DFT results

## Cu_i in amorphous MgAl₂O₄, net charge 0, mean of the cells
HSE06 on r2SCAN geometries results
remark: not checked against measurements; a learned potential made the glass; charge or spin leaves the guest in some cells; an electronic state is unsure
overall barrier to travel 10 Å from the most stable position: 1.86 eV

## Co_i in amorphous CaMgSi₂O₆, net charge +2, mean of the cells
DD-PBE0 on r2SCAN geometries results
remark: not checked against measurements; a learned potential made the glass
overall barrier to travel 10 Å from the most stable position: 2.26 eV

## an extra Na atom in amorphous Ta2O5, charge +1, mean over cells
HSE06 on r2SCAN geometries results
remark: not checked against measurements; a learned potential made the glass
overall barrier to travel 10 Å from the most stable position: 1.50 eV

## Al_i in amorphous ZnSnO₃, net charge +3, mean of the cells
r2SCAN+rVV10 on r2SCAN geometries results
remark: not checked against measurements; a learned potential made the glass
overall barrier to travel 10 Å from the most stable position: 2.60 eV

## an extra Ru atom in hydrogenated amorphous silicon carbonitride (SiCN:H) with 21% H, charge 0, mean over cells
DD-PBE0 on r2SCAN geometries results
remark: not checked against measurements; the glass is a bond-switching model; an electronic state is unsure; the guest binds to a flaw of the glass in some cells; a lower path may be missing
overall barrier to travel 10 Å from the most stable position: 5.66 eV

## Mo_i in amorphous In₂O₃, net charge +6, mean of the cells
PBEsol on r2SCAN geometries results
remark: not checked against measurements; a learned potential made the glass; a saddle is unconfirmed; a lower path may be missing
overall barrier to travel 10 Å from the most stable position: 4.97 eV

## an extra Cu atom in amorphous SrTiO3, charge +1, mean over cells
r2SCAN+rVV10 on r2SCAN geometries results
remark: not checked against measurements; a learned potential made the glass
overall barrier to travel 10 Å from the most stable position: 1.45 eV

## Ru_i in amorphous TiO₂, net charge 0, mean of the cells
PBEsol on r2SCAN geometries results
remark: not checked against measurements; a learned potential made the glass; a saddle is unconfirmed
overall barrier to travel 10 Å from the most stable position: 2.03 eV